DFT results

Sc2 Se2 Te1, 2D slab | hybrid DFT (HSE06) | computed bandgap: 1.02 eV